Calculated properties

rhombohedral Ir<sub>3</sub>Ru(11-20) surface (R-3m, no. 166), 12.1-Å-thick slab; rMS-RPBEl; work function 4.6 eV
monoclinic Zn<sub>2</sub>Ag<sub>3</sub>F<sub>8</sub>(010) surface (C2/m, no. 12), 9.6-Å-thick slab; DFT-HSE06; work function 7.5 eV
tetragonal SnInPd<sub>2</sub>Sr(100) surface (P4/nmm, no. 129), 7.0-Å-thick slab; TASK; work function 3.2 eV
InGeTe3 (P21/m), (100) surface, 11.1 Å film; SOGGA; work function 4.6 eV
monoclinic CrP<sub>2</sub>(100) surface (C2/m, no. 12), 17.6-Å-thick slab; DFT-PBEsol; work function 4.6 eV
monoclinic MoV<sub>2</sub>Se<sub>6</sub> (C2/m, no. 12), 2D sheet, 2L; r²SCAN+D3(BJ); work function 5.3 eV
MoNi4 (I4/m), (100) surface, 8.5 Å film; DFT-r2SCAN; work function 4.8 eV
orthorhombic RhRu<sub>3</sub>(100) surface (Imm2, no. 44), 8.1-Å-thick slab; optB88-vdW; work function 4.8 eV